First-principles data

C15 ScAl2 (Fd-3m), +4.5% biaxial strain in the (001) plane, other dimensions held
functional: PET-OMat-S (machine-learned potential)
strain energy: 45.44 meV/atom
mean in-plane stress σ_∥ (positive = tensile): 7.997 GPa